Crystal  Symmetry  System  Theory  Remark  Result  lab value
cubic RhZnSb  F$\bar{4}$3m  neutral Sb vacancy, calculated in a cell of 24 atoms  rMS-RPBEl  -  density of electronic states g(E) within roughly 0.4 eV on either side of the Fermi level 0.520 states/eV per atom  -
triclinic TaWS$_{3}$Se  P1  -  HSE06+D3(BJ)  doubtful: the cells may differ in a second way, such as a distortion that only some of them made, so their differences needn't come from the stated change  density of electronic states g(E) within roughly 0.4 eV on either side of the Fermi level 0.299 states/eV per atom  -
monoclinic Sc$_{5}$HfN$_{6}$  C2/m  Mo atom occupying a Sc lattice site (site 1 of 3), on 1 of 15 sublattice sites  vdW-DF-C09  -  density of electronic states g(E) within roughly 0.4 eV on either side of the Fermi level 0.165 states/eV per atom  -
PdTe2  Pnma  -  N12  -  density of electronic states g(E) within roughly 0.4 eV on either side of the Fermi level 0.463 states/eV per atom  -
monoclinic Y$_{6}$Ga$_{6}$SeS$_{2}$  C2/m  -  r²SCAN  -  density of electronic states g(E) within roughly 0.4 eV on either side of the Fermi level 0.221 states/eV per atom; enthalpy of mixing ΔH$_{mix}$ from the R$\bar{3}$m end members Y$_{2}$Ga$_{2}$Se and Y$_{2}$Ga$_{2}$S 3.135 meV atom⁻¹  -
V$_{3}$S$_{2}$  -  two-dimensional (2D) nanosheet  r²SCAN  -  density of electronic states g(E) within roughly 0.4 eV on either side of the Fermi level 0.728 states/eV per atom  -
Ir3B2  Fdd2  -  rev-vdW-DF2  -  density of electronic states g(E) within roughly 0.4 eV on either side of the Fermi level 0.583 states/eV per atom  -
HfNbRh6  P4/mmm  neutral Hf vacancy, 32-atom cell  GGA-PBEsol  -  density of electronic states g(E) within roughly 0.4 eV on either side of the Fermi level 0.893 states/eV per atom  -
trigonal In$_{3}$N$_{2}$P  P3m1  neutral P vacancy (site 1 of 2), calculated in a cell of 36 atoms  HSE  -  density of electronic states g(E) within roughly 0.4 eV on either side of the Fermi level 0.069 states/eV per atom  -
tetragonal CrCuAl  P4/nmm  Ga atom occupying an Al lattice site, on 1 of 8 sublattice sites  GGA-PBEsol  -  density of electronic states g(E) within roughly 0.4 eV on either side of the Fermi level 0.465 states/eV per atom  -
Nb2B3  C2/c  Ti substituting for Nb (12-fold site), 1 in 20  HSE  -  density of electronic states g(E) within roughly 0.4 eV on either side of the Fermi level 0.242 states/eV per atom  -
tetragonal NbRuIr$_{2}$  P4/mmm  Ag atom occupying an Ir lattice site, on 1 of 16 sublattice sites  GGA-PBEsol  -  density of electronic states g(E) within roughly 0.4 eV on either side of the Fermi level 0.681 states/eV per atom  -
rock-salt ZrN  Fm-3m  Se substituting for N, 1 in 27  r2SCAN+D3(BJ)-ATM  -  density of electronic states g(E) within roughly 0.4 eV on either side of the Fermi level 0.328 states/eV per atom  -
hexagonal YSi$_{2}$  -  -  MGGAC  -  density of electronic states g(E) within roughly 0.4 eV on either side of the Fermi level 0.521 states/eV per atom  -
tetragonal Y$_{2}$Au$_{2}$Pb  P4$_{2}$/mnm  -  HISS  -  density of electronic states g(E) within roughly 0.4 eV on either side of the Fermi level 0.338 states/eV per atom  -
monoclinic Sr$_{3}$Ag$_{2}$In$_{9}$  C2/m  neutral H interstitial defect, calculated in a cell of 28 atoms  r2SCAN+D3(BJ)  -  density of electronic states g(E) within roughly 0.4 eV on either side of the Fermi level 0.256 states/eV per atom  -
monoclinic CaV$_{4}$O$_{10}$  Pm  W atom occupying a vanadium lattice site (site 1 of 4), on 1 of 8 sublattice sites  GGA-PBEsol  -  density of electronic states g(E) within roughly 0.4 eV on either side of the Fermi level 0.226 states/eV per atom; spin polarization around the Fermi energy 26.34 %; total spin moment per cell 2.499 μB; maximum atom-resolved spin moment 0.597 μB  -
tetragonal SrCuO$_{2}$  -  Mo atom occupying a Sr lattice site, on 1 of 8 sublattice sites  r2SCAN+D3(BJ)  -  density of electronic states g(E) within roughly 0.4 eV on either side of the Fermi level 0.155 states/eV per atom; spin polarization around the Fermi energy 3.50 %  -
Pt2Cu3  C2/m  -  r²SCAN  -  density of electronic states g(E) within roughly 0.4 eV on either side of the Fermi level 0.563 states/eV per atom  -
tetragonal Ca$_{8}$PdAu$_{5}$  I$\bar{4}$  -  rSCAN  -  density of electronic states g(E) within roughly 0.4 eV on either side of the Fermi level 0.499 states/eV per atom  -
NaCl-type USb  -  -  r²SCAN  -  density of electronic states g(E) within roughly 0.4 eV on either side of the Fermi level 1.261 states/eV per atom; spin polarization around the Fermi energy 76.19 %; maximum atom-resolved spin moment 2.615 μB  ordered moment 2.82 μB (for U, antiferromagnetic)
orthorhombic BaZnGa  Pnma  -  r2SCAN+SOC  -  density of electronic states g(E) within roughly 0.4 eV on either side of the Fermi level 0.640 states/eV per atom  -
trigonal Al$_{5}$Si  P31m  Sb atom occupying a Si lattice site, on 1 of 12 sublattice sites  r2SCAN+SOC  -  density of electronic states g(E) within roughly 0.4 eV on either side of the Fermi level 0.401 states/eV per atom  -
trigonal Hf$_{2}$ZrSe$_{2}$Te$_{4}$  P3m1  P atom occupying a Se lattice site (next to 3 Zr), on 1 of 8 sublattice sites  MS-B86bl  -  density of electronic states g(E) within roughly 0.4 eV on either side of the Fermi level 0.207 states/eV per atom  -